First-principles data

hydrogen interstitial (H_i) in the vicinity of the SiO₂–4H-SiC(11̄00) interface, amorphous SiO₂ layer, 2.3 Å away from interface 1, bonded to 1 oxygen atom(s) when the charge is +1 and 1 when it is -1 / HISS (remark: one site in one model; shallow levels aren't counted; probably a metastable form; the H stays a proton, with its electrons on the stack's own atoms; its depth differs with its charge) / stable charge state at the VBM of 4H-SiC 1 e / most stable charge state when EF lies at the CBM of 4H-SiC -1 e